{"compound": "one Ag atom filling a monovacancy 2.2 Å beneath the Nb(110) surface", "method": "rev-vdW-DF2", "h_Ag above the clean-surface top atomic plane [angstrom]": -2.29, "Ag displacement from the ideal lattice site [angstrom]": 0.04, "shortest Ag–Nb distance [angstrom]": 2.87, "q_Bader(Ag) [e]": -0.92, "largest shift in a host atom's position [angstrom]": 0.07}
{"compound": "substitutional Ag at the Al site 4.2 Å below the Al/Ni-terminated NiAl(110) surface", "method": "rev-vdW-DF2", "h_Ag above the clean-surface top atomic plane [angstrom]": -4.15, "Ag displacement from the ideal lattice site [angstrom]": 0.02, "shortest Ag–Ni distance [angstrom]": 2.61, "shortest Ag–Al distance [angstrom]": 2.84, "q_Bader(Ag) [e]": -0.46, "largest shift in a host atom's position [angstrom]": 0.15}
{"compound": "Ag in place of one Si atom in the top plane of the Co/Si-terminated CoSi(100) surface", "method": "rev-vdW-DF2", "h_Ag above the clean-surface top atomic plane [angstrom]": 0.51, "Ag displacement from the ideal lattice site [angstrom]": 0.53, "shortest Ag–Co distance [angstrom]": 2.57, "shortest Ag–Si distance [angstrom]": 2.75, "q_Bader(Ag) [e]": -0.09, "largest shift in a host atom's position [angstrom]": 0.11}
{"compound": "single Ag_Si defect 1.9 Å beneath the Si-terminated NbSi2(10-12) surface", "method": "rev-vdW-DF2", "h_Ag above the clean-surface top atomic plane [angstrom]": -1.89, "Ag displacement from the ideal lattice site [angstrom]": 0.09, "shortest Ag–Si distance [angstrom]": 2.59, "shortest Ag–Nb distance [angstrom]": 2.71, "q_Bader(Ag) [e]": -0.57, "largest shift in a host atom's position [angstrom]": 0.23}
{"compound": "single Ag-for-Al substitution in the surface plane of Al3Sc(111) with mixed Al/Sc termination", "method": "rev-vdW-DF2", "h_Ag above the clean-surface top atomic plane [angstrom]": -0.23, "Ag displacement from the ideal lattice site [angstrom]": 0.23, "shortest Ag–Al distance [angstrom]": 2.84, "shortest Ag–Sc distance [angstrom]": 2.92, "q_Bader(Ag) [e]": -1.00, "largest shift in a host atom's position [angstrom]": 0.08}
{"compound": "Ag in place of one Si atom in the top plane of the Si-terminated TaSi2(10-12) surface", "method": "rev-vdW-DF2", "h_Ag above the clean-surface top atomic plane [angstrom]": 0.57, "Ag displacement from the ideal lattice site [angstrom]": 0.60, "shortest Ag–Ta distance [angstrom]": 2.83, "shortest Ag–Si distance [angstrom]": 2.95, "q_Bader(Ag) [e]": -0.31, "largest shift in a host atom's position [angstrom]": 0.07}
{"compound": "substitutional Ag at the Ni site 4.0 Å below the Ni/Si-terminated NiSi(111) surface", "system": "b < a < c setting", "method": "rev-vdW-DF2", "h_Ag above the clean-surface top atomic plane [angstrom]": -3.89, "Ag displacement from the ideal lattice site [angstrom]": 0.08, "shortest Ag–Si distance [angstrom]": 2.43, "shortest Ag–Ni distance [angstrom]": 2.68, "q_Bader(Ag) [e]": -0.49, "largest shift in a host atom's position [angstrom]": 0.22}
{"compound": "Ag in place of one Ir atom 0.6 Å below the Si-terminated IrSi(011) surface", "system": "axes b < a < c", "method": "rev-vdW-DF2", "h_Ag above the clean-surface top atomic plane [angstrom]": -0.05, "Ag displacement from the ideal lattice site [angstrom]": 0.55, "shortest Ag–Si distance [angstrom]": 2.51, "shortest Ag–Ir distance [angstrom]": 2.81, "q_Bader(Ag) [e]": -0.08, "largest shift in a host atom's position [angstrom]": 0.27}